DFT results

compound; space group; case; functional; remark; result
sapphire (aluminum(III) oxide); -; interstitial tantalum, charge 0, spin 1/2, about C1 symmetry, nucleus: Al with 6 O at 1.83 to 2.05 Å, 2.96 Å from the atom with the most spin; r²SCAN on HSE06 geometries; the isotropic part lacks core polarization; "²⁷Al isotropic hyperfine coupling constant 19.8 MHz; ²⁷Al dipolar hyperfine coupling b (A∥ = a_iso + 2b) 0.54 MHz"
the reaction Ru(EtCp)(dmpd)* → Ru(CH3C(CH)CHC(CH2)CH3)(EtCp)* + H* on Ru(10-15) precovered with 11.8 H per nm²; -; 1.69 nm² cell, dmpd: 2,4-dimethylpentadienyl; harmonic transition-state theory on rev-vdW-DF2; "this method missed its lab check on clean surfaces' barriers; may be too fast, as any rise to the separated fragments isn't counted"; "log10(k1/s⁻¹), forward step, T = 200 °C 13.0; log10(k1/s⁻¹), forward step, T = 300 °C 13.1; log10(k1/s⁻¹), forward step, T = 400 °C 13.1; log10 of the reactive sticking coefficient at 300 °C, neglecting site blocking by the layer 0.0"
lone O ad-atom on Ta(100); -; -; PBEsol; not checked against measurements; adsorption energy relative to the free atom (negative = bound) -8.197 eV
C2H5* on Cl-precovered Mo(110), 8.9 Cl nm⁻²; -; 1.12 nm² surface supercell; r²SCAN+rVV10//rev-vdW-DF2; the same calculation in rev-vdW-DF2 missed its lab check on clean surfaces; "formation energy with CH4(g) and H2(g) as reference states 2.11 eV; adsorption energy penalty vs. the clean surface (positive = weaker binding) 1.73 eV"
the reaction Ir(hfac)(CO)2* → Ir(CO)2* + hfac* on Ir(100); -; hfac: hexafluoroacetylacetonate; harmonic transition-state theory on r²SCAN+rVV10//rev-vdW-DF2; "the same calculation in rev-vdW-DF2 missed its lab check on barriers; the barrier may be too low, as DFT didn't follow the whole path; it probably has a faster way to split"; "log10(k1/s⁻¹), forward step, T = 200 °C 1.8; log10(k1/s⁻¹), forward step, T = 300 °C 3.8; log10(k1/s⁻¹), forward step, T = 400 °C 5.2; lg(k_rev/s⁻¹) at 300 °C, site-normalised, unit coverages -3.7; reactive sticking coefficient at 300 °C (log10) 0.0"
hydroxylated (101) face of α-cristobalite SiO2 with 4.9 OH nm⁻² present as single silanols; -; band of the antisymmetric Hf-Cl stretch of Cl bonded to Hf (one mode per cell) at the reacting site after the step Zr-O-H* + HfCl4 → Zr-O-HfCl3* + HCl (earlier: ZrCl4 binds at O-H and loses Cl as HCl, then H2O replaces the grafted group's Cl with OH, releasing HCl (three times)), 1.6 nm² supercell; rev-vdW-DF2; "such values missed their lab check in r2SCAN+rVV10; the product may have lower forms; less sure, as it couples to atoms that were held"; wave number (harmonic) 302 cm-1
orthorhombic hafnium(IV) oxide; Pca2_1; nitrogen atom occupying an oxygen lattice site complexed with a magnesium atom occupying a hafnium lattice site, charge +2, spin 1/2, on the O site with 3 Hf at a mean 2.10 Å, about C1 symmetry, nucleus: O with 1 N at 1.36 Å, 2 Hf at 2.24 to 2.39 Å and 1 Mg at 2.36 Å, 1.36 Å from the atom with the most spin; HSE06; the electron may be partly the host's own; p contribution to the site's PAW-sphere spin magnetisation 0.096 electrons
fluorinated monoclinic ZrO2(001), with 7.5 bridging F per nm², after replacing 2.8 O per nm² by 2 F each; -; removal of one surface atom as ZrF4(g), 1.07 nm² cell; rev-vdW-DF2//r²SCAN+rVV10; "not checked against measurements; a rebuilt layer, which a real surface needn't reach; an upper bound"; lowest-energy removal cost among the sites examined, any ligands taken off the surface 3.83 eV